Calculated properties

Q: What does r2SCAN give for Sr2Ag2In [C2/c]?
A: The zz component of the In electric-field-gradient tensor in its principal axis system is -1.37 ×10²¹ V/m², the EFG asymmetry parameter η at the In site is 0.09, the absolute value of eQV_zz/h at the indium nucleus is 25.5 MHz and the highest zero-field quadrupole resonance frequency of the In nuclei is 4.25 MHz.

Q: What does r2SCAN give for Y3CoZn2 [Pnma]?
A: The mean Y Bader volume is 17.9 Å³, the mean Co Bader volume is 26.1 Å³ and the mean Zn Bader volume is 25.9 Å³.